Calculated properties

| Formula | System | Functional | Remark | Result |
|---|---|---|---|---|
| H-covered Si(001)-2×1, with one Ge atom in the nearest like top site that isn't bonded to the site | reaction H* + H* → H2(g) (recombinative desorption) at neighbouring atoms of two dimers in one row (Si-H and Si-H), 2.36 nm² cell | transition-state theory on ωB97M-V//r2SCAN+rVV10 | r2SCAN+rVV10 missed its lab check on barriers | log10 of the rate constant of crossing the barrier in s⁻¹ (400 °C) -6.9; log10 of the rate constant of crossing the barrier in s⁻¹ (600 °C) -2.0; log10 of the rate constant of crossing the barrier in s⁻¹ (800 °C) 1.0; log10 of the rate constant of crossing the barrier in s⁻¹ (1000 °C) 3.1 |
| otherwise H-terminated Si(001)-(2×1) | reaction SiH4(g) → SiH3* + H* (dissociative adsorption) at the two atoms of one dimer (bare Si and bare Si), surface cell area 2.36 nm² | transition-state theory on HSE06-D3(BJ)//r2SCAN+rVV10 | r2SCAN+rVV10 missed its lab check on barriers | log10 of the rate constant of crossing the barrier in s⁻¹ (from the adsorbed state, 800 °C) 11.0; log10 of the rate constant of crossing the barrier in s⁻¹ (from the adsorbed state, 1000 °C) 11.1 |
| amorphous SiO2 with 1.4 free OH per nm² | etch step (*O)3SiF + HF(g) + HF(g) → (*O)2SiF2 + *OH + HF(g) (HF breaking the Si-O back bond, with a second HF as the proton's relay), at the Si that starts bonded to F at 1.58, O at 1.62, O at 1.64 and O at 1.66 Å, whose 1.66 Å bond breaks, 1.45 nm² cell | transition-state theory on RPBE//r2SCAN+rVV10 | r2SCAN+rVV10 missed its lab check on barriers; a lower adsorbed state, with the proton already passed, may exist; one patch of a glass that a learned potential made; one site of one small amorphous model; the surface is metastable, as it has a lower form | log10 of the rate constant of crossing the barrier in s⁻¹ (from the adsorbed state, 25 °C) -5.4; log10 of the rate constant of crossing the barrier in s⁻¹ (from the adsorbed state, 250 °C) 2.4; log10 of the rate constant of crossing the barrier in s⁻¹ (from the adsorbed state, 600 °C) 6.5 |
| (10-10)-oriented GaN with one Ga–OH bond per surface Ga and one N–H bond per surface N | etch step *Ga + *OH + HCl(g) + H2O(g) → *Ga-Cl + H2O(g) + H2O(g) (HCl turning OH into H2O, with H2O as the proton's relay), 0.99 nm² supercell | transition-state theory on rev-vdW-DF2//r2SCAN+rVV10 | not checked against measurements; the products lie above the transition state | log10 of the rate constant of crossing the barrier in s⁻¹ (from an intermediate, 25 °C) 7.5; log10 of the rate constant of crossing the barrier in s⁻¹ (from an intermediate, 250 °C) 10.0; log10 of the rate constant of crossing the barrier in s⁻¹ (from an intermediate, 600 °C) 11.4 |
| otherwise H-terminated Si(001)-(2×1) | reaction Cl* + H* → HCl(g) (recombinative desorption) at neighbouring atoms of two dimers in one row (Si-Cl and C-H), surface cell area 2.36 nm² | transition-state theory on RPBE//r2SCAN+rVV10 | r2SCAN+rVV10 missed its lab check on barriers; a higher saddle may lie on the way; a lower path may exist; other bonds change too; the products lie above the transition state; the saddle may be that of another motion; the surface rearranged as it relaxed | log10 of the rate constant of crossing the barrier in s⁻¹ (400 °C) -8.8; log10 of the rate constant of crossing the barrier in s⁻¹ (600 °C) -3.2; log10 of the rate constant of crossing the barrier in s⁻¹ (800 °C) 0.2; log10 of the rate constant of crossing the barrier in s⁻¹ (1000 °C) 2.6 |
| a-Si2N2O (1.7 NH2 nm⁻², 3.4 OH nm⁻², 3.4 NH nm⁻²) | etch step (*N)(*O)2Si(NH2) + HF(g) + H2O(g) → (*N)(*O)2SiF + H2O(g) + NH3(g) (HF replacing NH2, with H2O as the proton's relay), Si site with initial bond lengths Si-O 1.63, 1.64 Å and Si-N 1.71, 1.72 Å, breaking the 1.71 Å bond, 1.18 nm² cell | transition-state theory on RPBE//r2SCAN+rVV10 | r2SCAN+rVV10 missed its lab check on barriers; its edge-sharing tetrahedra may be unusually reactive; one patch of a glass that a learned potential made; one site of one small amorphous model; the products lie above the transition state; the surface is metastable, as it has a lower form | log10 of the rate constant of crossing the barrier in s⁻¹ (from the adsorbed state, 25 °C) -0.3; log10 of the rate constant of crossing the barrier in s⁻¹ (from the adsorbed state, 250 °C) 5.0; log10 of the rate constant of crossing the barrier in s⁻¹ (from the adsorbed state, 600 °C) 7.7 |